Sr2PbO4-type Cd₂SnO₄, (010) slab, 14.9 Å slab / DFT-PBE (remark: doubtful: it includes the strain energy of another functional's geometry) / surface energy: 1.05 J m-2